Simulation summary

1. gamma-tellurium dioxide: SG4 lowest photon energy hν with α ≥ 10 μm⁻¹ 3.304 eV, reflectance at 589 nm 19.69 %, index of refraction at 589 nm 2.595, extinction coefficient κ (λ = 589 nm) 0.000, index of refraction at 193 nm 1.988, extinction coefficient κ (λ = 193 nm) 1.667 [experiment: TeO2 (paratellurite, P41212): refractive index 2.41 (single crystal)]
2. ordered WFe3Si0.5Ge1.5 (space group I4mm, tetragonal): MACE-MPA-0 (machine-learned potential) arithmetic mean of the Voigt and Reuss shear moduli 86.10 GPa, Hill Young's modulus EH 228.4 GPa, second-order elastic constant C11 329.4 GPa, second-order elastic constant C12 122.8 GPa, second-order elastic constant C13 191.8 GPa, second-order elastic constant C33 307.5 GPa
3. ZrRhPdPt (space group Pmmm, orthorhombic): WC computed band gap 0.0 eV
4. GaSb2Se (space group R3m, rhombohedral): hybrid DFT (HSE06) computed band gap 0.0 eV
5. Ti6AlGa2N3 (space group C2/m, monoclinic), 67% unlike-species pairs, C2/m ordering: HSE12s N(E) within ~0.4 eV of EF 0.338 states/eV per atom
6. Pb4SnSe3Te2 (space group I4mm, tetragonal): TASK mh* (harmonic average over directions) 0.178 m₀
7. SrRhCoSnSi (space group Imm2, orthorhombic): SevenNet-0 (machine-learned potential) E_f -0.6 eV per atom
8. BaSrCaFeSe6 (space group P42/mmc): hybrid DFT (HSE06) (remark: doubtful: it includes the strain energy of another functional's geometry) E_f -1.1 eV per atom
9. ordered YHf0.5Ti0.5Zn6 (space group P-6m2, hexagonal): DFT (r2SCAN) density ρ 7.449 g/cm³, average nearest-neighbor distance 2.709 Å, cell parameter a 5.939 Å, lattice parameter c 8.674 Å, mean distance between the titanium site and the 12 closest atoms 2.870 Å
10. Hf3SSeTe4 (space group P3m1, trigonal), at p = 2 GPa: r2SCAN+D3(BJ) ΔV/V -5.798 %
11. TiTa2WS8 (space group P2/m, monoclinic): BEEF-vdW cell volume per atom 21 Å³/atom
12. RbIn2TiCl6 (space group R3, rhombohedral), (0001)-plane biaxial strain: +0.75%: PBEsol+DMFT maximum long-time d-shell magnetic moment in the paramagnetic phase 0.991 Bohr magnetons, largest instantaneous d-shell magnetic moment 1.388 Bohr magnetons
13. ordered LaAs0.8P0.2 (space group I4/mmm, tetragonal): DFT (r2SCAN) (remark: doubtful: the gap is so narrow that the bands may be crossed or inverted) computed min. direct gap 0.127 eV
14. ordered Hg0.6Zn0.4S (space group Cm, monoclinic), in the unit cell of Hg3Zn2Se5: hybrid DFT (HSE06) computed band gap 1.0 eV
15. MoNbS4 (space group Pmmn): DFT (LDA) E_f -1.3 eV per atom
16. V5Co (space group Cmmm, orthorhombic): DFT (PBEsol) cell volume per atom 12 Å³/atom
17. Ag3CoCu6Al2 (space group Cm, monoclinic), in the unit cell of Ru3CoCu6Al2: r2SCAN+rVV10 N(E) within ~0.4 eV of EF 0.319 states/eV per atom, spin polarisation near the Fermi level -11.63 %, max. atomic spin moment ms 1.898 Bohr magnetons
18. LaCrCl2F4 (space group I4/mmm, tetragonal), opposite spins on successive (001) layers: PBEsol+U (remark: doubtful: it includes the strain energy of another functional's geometry) energy difference ΔE relative to the ferromagnetically initialised solution 4.75 meV per Cr atom
19. ordered Si0.5Sn0.5 (space group I-4, tetragonal), +1.6% (001) biaxial strain, out-of-plane dimension fixed: DFT (PBEsol) mh* (harmonic average over directions) 0.077 m₀, strain energy per atom 5.762 meV/atom, mean in-plane stress σ∥ (positive = tensile) 2.110 GPa
20. cubic K2SnCl6 (space group Fm-3m), -2% biaxial strain in the (001) plane: DFT (r2SCAN) strain energy per atom 2.291 meV/atom, mean in-plane stress σ∥ (positive = tensile) -0.581 GPa
21. ZnY2Pd3 (space group P4/mmm): r2SCAN+SOC E_f -0.8 eV per atom
22. MnHgF2 (space group C2/m), +3% biaxial strain in the (001) plane, other dimensions held: GW (G0W0@r2SCAN) computed band gap 1.9 eV
23. RbCuMgS2 (space group Cmme): DFT (PBEsol) average high-frequency dielectric constant 4.548, orientationally averaged refractive index in the long-wavelength limit 2.133
24. LaAgSb (space group P63/mmc): hybrid DFT (HSE06) computed band gap 0.0 eV